Computed values

At the DFT (r2SCAN) level, orthorhombic Cr4GaB4 (Pmmn, No. 59) shows a theoretical density of 6.62 g/cm^3, a formation energy with respect to competing phases of 57 meV/atom, a cohesive energy of 4.94 eV atom⁻¹ and a DOS at the Fermi level of 0.43 per eV per atom.
At the r²SCAN+rVV10 level, CrSnTe2 (R-3m) shows a theoretical density of 6.54 g/cm^3, a formation energy with respect to competing phases of 88 meV/atom, a cohesive energy of 3.33 eV atom⁻¹ and a DOS at the Fermi level of 0.34 per eV per atom.
At the DFT (r2SCAN) level, orthorhombic Ta2SiB2 (Pmmn, No. 59) shows a theoretical density of 11.94 g/cm^3, a cohesive energy of 7.28 eV atom⁻¹ and a DOS at the Fermi level of 0.181 per eV per atom.
According to revTPSS, hexagonal CaMg4Zn (P-6m2, No. 187) has a theoretical density of 2.32 g/cm^3 and a DOS at the Fermi level of 0.54 per eV per atom.
According to DFT (r2SCAN), monoclinic Pd2GaSi (P21, No. 4) has a theoretical density of 8.98 g/cm^3, a formation energy with respect to competing phases of 68 meV/atom, a cohesive energy of 4.44 eV atom⁻¹ and a DOS at the Fermi level of 0.32 per eV per atom.
According to DFT (r2SCAN), trigonal Y2Pt5Ga4 (P-3m1, No. 164) has a theoretical density of 11.70 g/cm^3, a formation energy with respect to competing phases of 48 meV/atom, a cohesive energy of 5.35 eV atom⁻¹ and a DOS at the Fermi level of 0.42 per eV per atom.
According to DFT (r2SCAN), monoclinic Cu2NiSi (P21/m, No. 11) has a theoretical density of 7.95 g/cm^3, a formation energy with respect to competing phases of 50 meV/atom, a cohesive energy of 4.48 eV atom⁻¹ and a DOS at the Fermi level of 0.36 per eV per atom.
At the DFT (r2SCAN) level, orthorhombic FeNiSn (Cmcm, No. 63) shows a theoretical density of 8.92 g/cm^3, a formation energy with respect to competing phases of 142 meV/atom, a cohesive energy of 4.17 eV atom⁻¹ and a DOS at the Fermi level of 0.44 per eV per atom.
At the r²SCAN+rVV10 level, monoclinic ordered LiMg4In0.5Ga0.5O6 (C2/m, No. 12) shows a theoretical density of 4.36 g/cm^3, a formation energy with respect to competing phases of 37 meV/atom and a cohesive energy of 5.09 eV atom⁻¹.
According to r²SCAN+rVV10, orthorhombic BaCuInS3 (Pmn21, No. 31) has a theoretical density of 4.69 g/cm^3, a formation energy with respect to competing phases of 89 meV/atom and a cohesive energy of 4.21 eV atom⁻¹.
At the DFT (r2SCAN) level, orthorhombic RbCuThSeS2 (Cmcm, No. 63) shows a theoretical density of 5.19 g/cm^3, a formation energy with respect to competing phases of 4 meV/atom and a cohesive energy of 4.82 eV atom⁻¹.
At the PBE0 level, triclinic Ba31O30(OH)Br (P1, No. 1) shows a theoretical density of 5.86 g/cm^3 and a formation energy with respect to competing phases of 24 meV/atom.